Calculated properties

compound; system; theory; result
aqueous [ZrCl5(H2O)]⁻; octahedral, singlet; ωB97M-V/SMD//B3LYP-D4 with no outer waters; "IAO partial charge of Zr 1.20 e; mean IAO charge of the coordinated chlorine atoms -0.48 e; total IAO partial charge of the H₂O ligand 0.20 e; maximum hydrogen IAO charge 0.445 e"
[ZrF(OH)(H2O)6]²⁺ in aqueous solution; dodecahedral, S = 0; ωB97M-V/SMD//B3LYP-D4 with no outer waters; "IAO partial charge of Zr 1.81 e; IAO partial charge on coordinated F -0.56 e; mean IAO partial charge on the H₂O ligands 0.19 e; IAO fragment charge of the hydroxido ligand -0.42 e; maximum hydrogen IAO charge 0.444 e"